Calculated properties

| Formula | Space group | Case | Theory | Remark | Surface energy [J/m2] |
|---|---|---|---|---|---|
| Ga2BP3(11-20) surface | P3m1, trigonal | 5.4 Å slab | HSE06 | - | 0.79 |
| ZrCu2In(110) surface | Fm-3m, cubic | 4.5 Å slab | vdW-DF-cx | doubtful: it includes the strain energy of another functional's geometry | 1.81 |
| IrRhIn2(110) surface | Fm-3m, cubic | 11.3 Å slab | PBEsol | - | 1.25 |
| Ga5P2Sb3(100) surface | Imm2, orthorhombic | 8.3 Å slab | r²SCAN-L | doubtful: it includes the strain energy of another functional's geometry | 0.56 |
| BaWN3(010) surface | C2/m, monoclinic | 5.8 Å slab | PBEsol | - | 0.89 |
| Nb3W2Mo2(10-11) surface | R-3m, rhombohedral | 3.8 Å slab | optPBE-vdW | doubtful: it includes the strain energy of another functional's geometry | 3.22 |
| Y2PdGa(110) surface | Fm-3m, cubic | 9.9 Å slab | HSE06 | doubtful: it includes the strain energy of another functional's geometry | 0.98 |
| Hf2TiC2(100) surface | C2/m, monoclinic | 9.5 Å slab | LDA | doubtful: it includes the strain energy of another functional's geometry | 2.89 |
| GaAl2PSb2(100) surface | Imm2, orthorhombic | 4.2 Å slab | HSE06 | - | 0.50 |
| Sc3RhIn3Sn2(10-10) surface | P-62m, hexagonal | 12.7 Å slab | HSE06 | doubtful: it includes the strain energy of another functional's geometry | 0.82 |
| Zr4Ag3(100) surface | I4/mmm, tetragonal | 5.0 Å slab | r²SCAN+SOC | doubtful: it includes the strain energy of another functional's geometry | 1.75 |
| strontium orthogermanate(010) surface | Fddd, orthorhombic | 5.2 Å slab | optB86b-vdW | doubtful: it includes the strain energy of another functional's geometry | 0.75 |
| SnGe8C(11-20) surface | R3m, rhombohedral | 5.9 Å slab | PBEsol | - | 0.59 |
| Li2RaSnSe4(100) surface | I-42m, tetragonal | 10.7 Å slab | r2SCAN | - | 0.39 |
| La6PtZn5(100) surface | Cmmm, orthorhombic | 7.8 Å slab | r2SCAN | - | 0.85 |
| Co6PdNi(11-20) surface | P3m1, trigonal | 3.8 Å slab | SevenNet-0 (machine-learned potential) | - | 2.18 |
| Co3Sn4(0001) surface | R-3m, rhombohedral | 8.8 Å slab | optPBE-vdW | doubtful: it includes the strain energy of another functional's geometry | 0.68 |
| LaSc2Al3(110) surface | P4/mmm, tetragonal | 7.3 Å slab | MACE-MPA-0 (machine-learned potential) | - | 1.05 |
| TiPdGe(11-20) surface | P-6m2, hexagonal | 4.3 Å slab | SevenNet-l3i5 (machine-learned potential) | - | 1.25 |
| CaYIr2Ga | Imm2 | (100) surface, 10.1 Å film | LDA | doubtful: it includes the strain energy of another functional's geometry | 1.70 |
| La2Sc3(11-20) surface | R-3m, rhombohedral | 5.1 Å slab | r2SCAN | - | 1.08 |
| La2Mn2O3Se2(100) surface | I4/mmm, tetragonal | 8.1 Å slab | WC | not the ground state; doubtful: it includes the strain energy of another functional's geometry | 1.00 |
| Sc4PS4 | I4/m | (110) surface, 5.8 Å film | HSEsol | doubtful: it includes the strain energy of another functional's geometry | 1.23 |
| Ag7In3(100) surface | C2/m, monoclinic | 21.9 Å slab | r²SCAN+D3(BJ)-ATM | - | 0.99 |
| V2AgO6 | P-1 | (100) surface, 10.4 Å film | PBEsol+U | doubtful: it includes the strain energy of another functional's geometry | 0.42 |
| YMoO3(001) surface | Pnma, orthorhombic | 10.4 Å slab | PBEsol | not the ground state; doubtful | 1.40 |
| HfTaSi(001) surface | I4/mmm, tetragonal | 7.2 Å slab | HSE06 | doubtful: it includes the strain energy of another functional's geometry | 2.05 |
| Zr2AuZn(110) surface | P4/mmm, tetragonal | 4.4 Å slab | HSE06 | doubtful: it includes the strain energy of another functional's geometry | 1.62 |
| Nb2MoGa2(100) surface | P4/mbm, tetragonal | 6.7 Å slab | HSE06 | doubtful: it includes the strain energy of another functional's geometry | 2.67 |
| LaScGa2(110) surface | Fm-3m, cubic | 7.5 Å slab | HISS | doubtful: it includes the strain energy of another functional's geometry | 1.07 |
| HfCoAl2 | Cmcm | (001) surface, 9.9 Å film | mBEEF | doubtful: it includes the strain energy of another functional's geometry | 2.20 |
| IrSbP(010) surface | P2_1/c, monoclinic | 12.3 Å slab | TPSS | doubtful: it includes the strain energy of another functional's geometry | 1.33 |